First-principles data

crystal	case	method	remark	binding energy E_b of the cobalt 2p3/2 level with respect to the Fermi energy after calibration to one experimental line [eV]
clean Co(0001)	surface Co atom (bonded to 9 Co, and to Cl and Mo of the adsorbate; 0.2 Å above the adsorbate-free surface's top heavy atom) beside the adsorbed product of the step MoO2Cl2 → MoOCl2* + O*, 1.19 nm⁻² coverage	RPBE ΔSCF on r2SCAN+rVV10 geometries	its lab check passed, but had no case like this; its calibration, in a metal, may not carry over; the product may have lower forms; about the mean of a spin-split line	778.16